First-principles data

According to r2SCAN, the (100) surface of InGaPSb (space group Pmm2) (18.9 Å film) has an electron affinity χ of 4.12 eV.
According to HSE06, the (110) surface of Rb4HfTe4 (space group I-42m) (20.9 Å thick) has an electron affinity χ of 1.66 eV.
At the HSE06 level, the (110) surface of AuO (space group I4_1/a) (7.2 Å thick) shows an electron affinity χ of 6.12 eV.
According to rMS-RPBEl, the (11-20) surface of BaZn2Sb2 (space group P-3m1) (9.1 Å thick) has an electron affinity χ of 2.58 eV.
At the r2SCAN level, the (110) surface of CaSn2S3 (space group I4/mmm) (11.4 Å thick) shows an electron affinity χ of 2.74 eV.
At the r2SCAN level, the (010) surface of ordered Sr0.2Ca0.8O (space group C2/m) (3.4 Å thick) shows an electron affinity χ of 1.10 eV.
At the HSE06+D3 level, a nanosheet of LiInI4O12 (space group P-1) (thickness 1 layer) shows an electron affinity χ of 3.11 eV.
According to rev-vdW-DF2, the (110) surface of ordered PbS0.6Se0.4 (space group I4/mmm) (6.0 Å thick) has an electron affinity χ of 3.02 eV.